Al3GaO6 (space group R3) by GGA-PBE => density 4.513 g/cm³, mean distance to the nearest neighbour 1.887 Å, lattice constant a 4.872 Å, lattice constant c 13.24 Å, mean distance from Al to its 6 nearest neighbours 1.936 Å
epsilon-Au3In (100) surface, slab thickness = 9.6 Å by PBE+D3(BJ) => density of states within about 0.2 eV of the Fermi level 0.437 states/eV per atom